{"compound": "InScC3N6", "space_group": "R3c", "method": "DFT-PBEsol", "CBM effective mass [m0]": 1.02}
{"compound": "CdPbF4", "space_group": "P4/mmm", "system": "uniaxial strain ε = -1.5% along [110]", "method": "PW91", "CBM effective mass [m0]": 0.50}
{"compound": "TiSrO3", "space_group": "Pm-3m", "system": "with the lattice vectors of SrZrO3", "method": "DFT-PBEsol", "CBM effective mass [m0]": 0.64, "measured": "TiSrO3 (phase not stated): electron mass = 5.1 m_e (7.5e+19 carriers per cm³, 4.2 K, density-of-states, all ellipsoids, n-type hydrogen-reduced, magnetic susceptibility)"}
{"compound": "TiSiC2", "space_group": "P3m1", "method": "DFT-PBEsol", "CBM effective mass [m0]": 0.26}
{"compound": "ZrHfSi2O8", "space_group": "Imm2", "method": "DFT-r2SCAN", "CBM effective mass [m0]": 1.29}
{"compound": "half-Heusler FeTaSb", "system": "(001) biaxial strain, ε = -1%", "method": "WC", "remark": "doubtful", "CBM effective mass [m0]": 0.32}
{"compound": "Cd2MgTe3", "space_group": "P3m1", "system": "+2.4% strain along the [11-20] axis, no transverse cell relaxation", "method": "DFT-PBEsol", "CBM effective mass [m0]": 0.08}
{"compound": "Al6Se5S", "system": "2D form", "method": "SCAN", "remark": "doubtful", "CBM effective mass [m0]": 0.51}
{"compound": "α-PbO2-type SnO2", "space_group": "Pbcn", "method": "DFT (LDA)", "CBM effective mass [m0]": 0.13, "measured": "SnO2 (P42/mnm): electron mass = 0.3 m_e (density-of-states)"}
{"compound": "ordered Mg0.5Cd0.25Hg0.25Te", "space_group": "Cm", "system": "(010) biaxial strain, ε = +1%", "method": "GLLB-SC", "CBM effective mass [m0]": 0.14}
{"compound": "Sn3HfO8", "space_group": "Pmmm", "method": "LAK", "CBM effective mass [m0]": 0.29}
{"compound": "CdMg2Cl6", "space_group": "C2/m", "method": "PBE+D3(BJ)", "CBM effective mass [m0]": 0.53}
{"compound": "thortveitite-type Mn2P2O7", "system": "at a pressure of 3 GPa", "method": "DFT-PBE", "CBM effective mass [m0]": 2.79}
{"compound": "Mg2GeSe6S", "system": "2D form", "method": "vdW-DF", "CBM effective mass [m0]": 0.40}
{"compound": "GaAlO3", "space_group": "R3c", "system": "uniaxial strain ε = -0.5% along [0001]", "method": "DFT (LDA)", "CBM effective mass [m0]": 0.35}
{"compound": "GeBi4Te7", "space_group": "P-3m1", "system": "at a pressure of 3 GPa", "method": "rev-vdW-DF2", "CBM effective mass [m0]": 0.10, "measured": "GeBi4Te7 (P-3m1): electron mass = 0.27 m_e (298 K, conductivity mass, strongly degenerate n-type, plasma-edge reflectivity)"}